Simulation summary

With DFT (PBEsol), we obtain for a (10$\bar{1}$0)-oriented surface of wurtzite aluminium arsenide (No. 186) (10.4 Å thick) a mean distance to the nearest neighbour of 2.424 Å, a distance between the film's outermost nuclei of 8.622 Å and a shortest distance between two atoms of 2.361 Å. Calculations on the (110) surface of InAlN2 (I-42d) (8.4 Å film) with DFT (PBE) yield a mean distance to the nearest neighbour of 1.929 Å, a distance between the film's outermost nuclei of 7.083 Å and a shortest distance between two atoms of 1.806 Å. With DFT (PBEsol), we obtain for the (110) surface of CoNi2Al3 (P4/mmm) (8.0 Å film) a mean distance to the nearest neighbour of 2.424 Å, a distance between the film's outermost nuclei of 6.194 Å and a shortest distance between two atoms of 2.380 Å. Calculations on a film, in (0001) orientation, of AuAg$_{3}$ (approximately 9 Å thick, with Pt on the outermost Ag sites) with DFT (PBEsol) yield a mean distance to the nearest neighbour of 2.813 Å, a height between the outermost atoms of 7.085 Å and a distance from a replaced site to the nearest atom of the rest of the film of 2.806 Å. Calculations on a two-dimensional (2D) nanosheet of trigonal MoSTe (No. 164) (2 layers thick) with PBE+D3(BJ) yield a mean distance to the nearest neighbour of 2.516 Å, a height between the outermost atoms of 10.06 Å and a mean spacing of the layers of 6.815 Å. Calculations on a (111)-oriented surface of vacancy-ordered double perovskite caesium hafnium chloride (6.0 Å thick) with DFT (PBEsol) yield a mean distance to the nearest neighbour of 2.688 Å, a distance between the film's outermost nuclei of 2.815 Å and a shortest distance between two atoms of 2.449 Å. With DFT (PBE), we obtain for a (110) film of InLiO (about 9 Å thick (on the ordered crystal's own axes), with Tl for the outermost In) a mean distance to the nearest neighbour of 2.125 Å, a height between the outermost atoms of 7.182 Å and a distance from a replaced site to the nearest atom of the rest of the film of 2.262 Å. Calculations on a two-dimensional (2D) nanosheet of monoclinic SnSSe (No. 6) (2 layers thick) with r²SCAN+D3(BJ) yield a mean distance to the nearest neighbour of 2.614 Å, a height between the outermost atoms of 9.376 Å and a mean spacing of the layers of 6.142 Å. Calculations on a (001)-oriented surface of monoclinic sodium metaantimonite (No. 15) (8.7 Å thick) with DFT (r2SCAN) yield a mean distance to the nearest neighbour of 2.042 Å, a distance between the film's outermost nuclei of 6.561 Å and a shortest distance between two atoms of 1.902 Å. Calculations on a (100)-oriented surface of orthorhombic Si$_{2}$CGe (No. 31) (6.6 Å thick) with DFT (PBEsol) yield a mean distance to the nearest neighbour of 1.980 Å, a distance between the film's outermost nuclei of 6.417 Å and a shortest distance between two atoms of 1.789 Å. With DFT (r2SCAN), we obtain for the (11-20) surface of TiNbC2 (R-3m) (4.6 Å film) a mean distance to the nearest neighbour of 2.146 Å, a distance between the film's outermost nuclei of 3.120 Å and a shortest distance between two atoms of 2.081 Å. With DFT (PBEsol), we obtain for the (11-20) surface of AgInSSe (R3m) (5.8 Å film) a mean distance to the nearest neighbour of 2.607 Å, a distance between the film's outermost nuclei of 3.719 Å and a shortest distance between two atoms of 2.558 Å. With DFT (PBEsol), we obtain for a (100)-oriented surface of cassiterite (tin(IV) oxide) (9.5 Å thick) a mean distance to the nearest neighbour of 2.033 Å, a distance between the film's outermost nuclei of 9.276 Å and a shortest distance between two atoms of 2.005 Å. With DFT (PBEsol), we obtain for a (010)-oriented surface of orthorhombic gallium orthoniobate (No. 65) (13.4 Å thick) a mean distance to the nearest neighbour of 1.942 Å, a distance between the film's outermost nuclei of 12.74 Å and a shortest distance between two atoms of 1.905 Å. Calculations on a (001)-oriented surface of B1 aluminium nitride (12.2 Å thick) with DFT (PBEsol) yield a mean distance to the nearest neighbour of 2.019 Å, a distance between the film's outermost nuclei of 10.23 Å and a shortest distance between two atoms of 2.003 Å. With DFT (PBEsol), we obtain for a (100)-oriented surface of orthorhombic Ag$_{2}$GeS$_{3}$ (No. 36) (17.5 Å thick) a mean distance to the nearest neighbour of 2.295 Å, a distance between the film's outermost nuclei of 15.49 Å and a shortest distance between two atoms of 2.176 Å. Calculations on a (10$\bar{1}$1)-oriented surface of rhombohedral W$_{6}$Cr$_{7}$ (No. 166) (4.1 Å thick) with DFT (PBE) (remark: doubtful) yield a mean distance to the nearest neighbour of 2.393 Å, a distance between the film's outermost nuclei of 3.125 Å and a shortest distance between two atoms of 2.219 Å. With DFT (PBEsol), we obtain for a (11$\bar{2}$0)-oriented surface of rhombohedral PtCoOSe (No. 160) (6.1 Å thick) a mean distance to the nearest neighbour of 1.971 Å, a distance between the film's outermost nuclei of 5.086 Å and a shortest distance between two atoms of 1.785 Å. With DFT (PBE), we obtain for a film, in (100) orientation, of tantalum trialuminide (approximately 8 Å thick, with Ni on the outermost Al sites) a mean distance to the nearest neighbour of 2.513 Å, a height between the outermost atoms of 5.569 Å and a distance from a replaced site to the nearest atom of the rest of the film of 2.477 Å. With DFT (PBE), we obtain for the (11-20) surface of ZnHg2S2Se (P3m1) (4.2 Å film) a mean distance to the nearest neighbour of 2.419 Å, a distance between the film's outermost nuclei of 2.913 Å and a shortest distance between two atoms of 2.270 Å. Calculations on a (010)-oriented surface of monoclinic Ge$_{2}$STe (No. 8) (8.1 Å thick) with DFT (PBE) yield a mean distance to the nearest neighbour of 2.526 Å, a distance between the film's outermost nuclei of 6.376 Å and a shortest distance between two atoms of 2.386 Å. Calculations on a (100)-oriented surface of monoclinic PtCu$_{5}$ (No. 12) (15.7 Å thick) with DFT (r2SCAN) yield a mean distance to the nearest neighbour of 2.500 Å, a distance between the film's outermost nuclei of 13.84 Å and a shortest distance between two atoms of 2.436 Å. Calculations on a (100)-oriented surface of orthorhombic BiSbTe$_{3}$ (No. 71) (4.6 Å thick) with DFT (PBE) yield a mean distance to the nearest neighbour of 2.835 Å, a distance between the film's outermost nuclei of 5.733 Å and a shortest distance between two atoms of 2.762 Å. Calculations on a (0001)-oriented surface of β-trisilicon tetranitride (7.3 Å thick) with DFT (PBEsol) yield a mean distance to the nearest neighbour of 1.687 Å, a distance between the film's outermost nuclei of 6.421 Å and a shortest distance between two atoms of 1.614 Å.